4-layer WS<sub>2</sub> with AbA BcB AbA BcB stacking, sites lettered from the bottom, anions in capitals | optB86b-vdW (remark: not checked against measurements) | E<sub>v</sub> vs. top-surface vacuum level -5.375 eV | conduction-band minimum (CBM) measured from the upper-surface vacuum level -4.217 eV
3-layer MoS<sub>2</sub> slab with the stacking sequence AbA BcB AbA, sites lettered from the bottom, anions in capitals | LDA (remark: not checked against measurements) | E<sub>v</sub> vs. top-surface vacuum level -5.425 eV | conduction-band minimum (CBM) measured from the upper-surface vacuum level -4.480 eV
a 3-layer stack of WSe2 in AbA BcB AbA stacking, sites lettered from the bottom, anions in capitals | rev-vdW-DF2 with spin-orbit coupling (remark: not checked against measurements) | absolute K-point VBM position (referenced to the vacuum above) -5.036 eV | proportion of the valence-band-edge state localised in layer 1 from the bottom 1 % | proportion of the valence-band-edge state localised in layer 2 from the bottom 98 % | proportion of the valence-band-edge state localised in layer 3 from the bottom 1 % | conduction band minimum at 0.56 of the way along Γ–K relative to the top vacuum level -4.030 eV | fraction of the CBM probability density in layer 1 from the bottom 30 %
4-layer stack of BN in Ab Bc Cb Ac stacking, sites lettered from the bottom, anions in capitals | optB86b-vdW (remark: not checked against measurements) | E<sub>v</sub> vs. top-surface vacuum level -6.007 eV | conduction-band minimum (CBM) measured from the upper-surface vacuum level -1.879 eV
AbA BcB stacking state of parallel-aligned bilayer H-MoTe<sub>2</sub>, at +2% biaxial strain, sites lettered from the bottom, anions in capitals | LDA (remark: not checked against measurements) | E<sub>v</sub> vs. top-surface vacuum level -4.912 eV | conduction-band minimum (CBM) measured from the upper-surface vacuum level -4.231 eV
AbBcA BaCcB-stacked α-In<sub>2</sub>Se<sub>3</sub> bilayer with the fourfold-coordinated sides facing outward, under a vertical pressure of 4 GPa, sites lettered from the bottom, anions in capitals | optB86b-vdW (remark: not checked against measurements; a layer's own planes slip at some shifts, so it may keep its form only by symmetry) | E<sub>v</sub> vs. top-surface vacuum level -4.878 eV | conduction-band minimum (CBM) measured from the upper-surface vacuum level -4.640 eV
monolayer WSe<sub>2</sub> sandwiched between two MoSe<sub>2</sub> monolayers in the AbA CaC AbA configuration, sites lettered from the bottom, anions in capitals, strained to a common lattice | LDA (remark: not checked against measurements) | E<sub>v</sub> vs. top-surface vacuum level -5.217 eV | conduction-band minimum (CBM) measured from the upper-surface vacuum level -4.218 eV